transfer of one hydrogen atom from AlH(CH3)2* to the surface, leaving Al(CH3)2*, on NiAl(110) (Al/Ni-terminated, 3.2 preadsorbed CH2CHCH2/nm²), 0.94 nm² of surface per periodic cell | r2SCAN+rVV10//rev-vdW-DF2 (remark: the same calculation in rev-vdW-DF2 missed its lab check on clean surfaces' barriers) | intrinsic activation energy of the surface step, from the adsorbed reactant 0.24 eV | transition-state energy referenced to the vapour-phase reactant -1.84 eV | change in transition-state energy from the clean surface, with both energies relative to the gas 0.20 eV
reaction Ni(CH2CHCH2)(Cp)* → Ni(CH2CHCH)(Cp)* + H* on Ni-terminated δ-Ni2Si(100) (axes b < a < c) precovered with 1.9 CH2CHCH2 per nm², 1.05 nm² of surface per periodic cell | rev-vdW-DF2 (remark: the layer rearranges into a higher form than its reference, and a lower one may exist) | length of the breaking C-H bond in the transition state 1.98 Å | magnitude of the imaginary vibrational wavenumber at the saddle point, slab kept rigid 185 cm^-1 | Q_ads^TS (Bader, net) -0.73 e | E_ZPE(TS) − E_ZPE(IS) -0.15 eV
Ru (P6_3/mmc, No. 194), cleavage through a sheet of Cu on Ru sites in the (0001) plane, Γ_Cu = 15.79 nm⁻² (1 per primitive 2D cell), cell charge q = 0, cleaved between atomic planes spaced by 2.13 Å | PBEsol on rescaled r2SCAN geometries (remark: the same calculation in r2SCAN missed its lab check) | E_seg per Cu atom (bulk → relaxed cleavage surface, negative values weaken cohesion) -0.75 eV | relative change in relaxed W_sep vs. the pure crystal -31.8 %
Σ67 (337)[1-10] symmetric tilt grain boundary in rock-salt MgO | PBEsol (remark: not checked against measurements) | interfacial energy of the grain boundary 2.431 J/m2
CHf (Fm-3m, No. 225), vacancy-mediated Si diffusion, substitutional on the Hf site, paired with V_Hf | RPBE on r2SCAN geometries (remark: the same calculation in r2SCAN missed its lab check; a lower path may be missing) | activation energy of diffusion at a fixed vacancy concentration 2.15 eV
amorphous Ga2O3, Ga atom (bonded to 6 O at 1.91 to 2.20 Å), defect-free, quenched sample 5 | LAK on r2SCAN geometries (remark: such values missed their lab check; a learned potential made the glass) | gallium-71 quadrupolar coupling C_Q -17.0 MHz
CH3 adsorbed on Si-terminated CoSi2(111) precovered with 2.7 Me-amd per nm², 1.49 nm² cell, Me-amd: N,N'-dimethylacetamidinate | optB88-vdW//rev-vdW-DF2 (remark: the same calculation in rev-vdW-DF2 missed its lab check on clean surfaces; the layer has a lower arrangement that the search missed) | E_ad (negative = bound) -2.61 eV
clean, distorted cubic TaN(100) surface, Cl atom (bonded to Mo, and to Ta of the surface; Cl-Mo 2.56 Å, Cl-surface Ta 2.46 Å; one of 2 alike) of intact adsorbed MoOCl4, adsorbed at a surface density of 0.65 × 10¹⁴ per cm² | r2SCAN ΔSCF on r2SCAN+rVV10 geometries (remark: not checked against measurements; the thin slab distorts; the surface is metastable, as it has a lower form; partly dissociated, with a bond stretched by over 18%; the slab is probably too thin, so it may be 0.4 eV off; at best metastable, as a reacted form is lower) | Cl 2p3/2 binding energy shift relative to Cl bonded to Mo in gas-phase MoOCl4 (work function of the adsorbate-free surface added) -3.61 eV | Cl 2p3/2 BE shift, initial-state part (adsorbate-free surface WF added, reference: Cl bonded to Mo in gas-phase MoOCl4) -1.77 eV | Cl 2p3/2 BE shift due to final-state effects, referenced to Cl bound to Mo in MoOCl4 vapor (WF of the adsorbate-free surface added to the BE) -1.84 eV
pristine (-111) facet of m-ZrO2, Cl atom (bonded to Al, and to Zr of the surface) of intact adsorbed AlMe2Cl, adsorbed at a surface density of 0.75 × 10¹⁴ per cm² | r2SCAN ΔSCF on r2SCAN+rVV10 geometries (remark: not checked against measurements) | Cl 2p3/2 core-electron binding-energy shift relative to molecular dimethylaluminium chloride in the gas phase, Cl bound to Al -1.26 eV | initial-state part of the Cl 2p3/2 shift (relative to Cl bonded to Al in gaseous AlMe2Cl) 0.26 eV | final-state (screening) part of the Cl 2p3/2 shift (relative to Cl bonded to Al in gaseous AlMe2Cl) -1.52 eV
α-cristobalite SiO2(101) slab with 4.9 single Si–OH groups per square nanometer of surface, reaction O-Si(NCO)3* + H2O → O-Si(NCO)2(OH)* + HNCO (co-reactant's ligand exchange; following O-H* + Si(NCO)4 → O-Si(NCO)3* + HNCO; the grafted Si is bonded to one O of the surface), calculated in a cell of 1.63 square nanometers | r2SCAN+rVV10 | final-state Si–O bond length (new bond) 1.62 Å | final-state H–O bond length (new bond) 0.97 Å
substitutional F at the O site in amorphous InGaZnO4, O site with d(O–Ga) = 1.83 Å and d(O–Zn) = 1.93, 1.96 Å in the defect-free cell | DD-PBE0 (remark: a learned potential made the glass; not checked against measurements; one site in one model; includes a lasting rearrangement of the glass) | Fermi level, counted upwards from the conduction band minimum, at which the ion takes two electrons and parts into a neutral O vacancy and a distant ion (charge +1) 0.36 eV
aqueous Si(OH)2F-OSiH3 + F⁻ reaction (Si–O cleavage, SiO2 cluster model), microsolvated by 6 extra waters, 1 mol/L etchant, associative route | LC-ωPBE-D3(BJ)/SMD//B3LYP-D4 (remark: this method missed its lab check) | Gibbs free energy of the reactant complex relative to the separated reactants at 25 °C 2.1 kJ mol⁻¹ | Gibbs free energy of the first transition state (Si-F bond formation) relative to the separated reactants at 25 °C 30.0 kJ mol⁻¹ | free energy of the adduct intermediate relative to the isolated reactants at 25 °C -0.2 kJ mol⁻¹ | Gibbs free energy of TS2 (Si–O bond cleavage) relative to the separated reactants at 25 °C 65.2 kJ mol⁻¹ | G_rel of the product complex (25 °C, reference: infinitely separated reactants) 23.5 kJ mol⁻¹
a-In–Ga–Zn–O with cation ratio In:Ga:Zn = 3:2:1, O atom (bonded to 2 In and 2 Ga; to 1 In and 2 Ga without the defect; 2.43 Å from the defect) at an O vacancy holding one H (charge -1; as H on metal; the missing O was bonded to 1 In, 1 Ga and 2 Zn; nearest metals Ga at 1.8 Å, Zn at 1.8 Å, In at 2.4 Å, Zn at 2.4 Å and Ga at 2.6 Å) | LAK on r2SCAN geometries (remark: such values missed their lab check; a learned potential made the glass; it may ionize in a larger cell; metals trap two of the electrons, and in HSE06 such forms are almost never as stable as charge +1) | electric quadrupole coupling constant C_Q of the O-17 nucleus -3.97 MHz
HF-promoted aqueous-phase hydrolysis of the Si-O linkage in the SiF3-OSi(OH)3 cluster representing SiO2, microsolvated by 3 extra waters, 1 mol/L etchant, associative route | PBE0-D3(BJ)/SMD//B3LYP-D4 (remark: this method missed its lab check; another of the molecules may react from a side branch more easily) | Δ‡G at 25 °C (greatest increase from the reactants or any preceding local minimum) 38.8 kJ mol⁻¹ | log10 of the reaction rate per bond in 1/s from the Eyring equation at 25 °C with 1 M etchant 6.0
clean GaSb(110), reaction CCl4(g) → CCl3* + Cl* (dissociative adsorption; CCl3 goes to the Sb atom and Cl to the Ga atom) at two bonded surface atoms (bare Ga and bare Sb), 1.58 nm² cell | r2SCAN+rVV10 | zero-point correction to E_ads before reaction 0.01 eV | ZPE(product) − ZPE(separated reactants) 0.00 eV
Cu (Fm-3m), ordered alloy with Sc on 1 of 16 Cu sites, neutral Cu15Sc cell of symmetry Im-3m, in tension along [110], other stresses relaxed | r2SCAN | transverse strain along [001] at 7.5% tensile strain -7.7 % | transverse strain along [001] at 10% tensile strain -11.8 %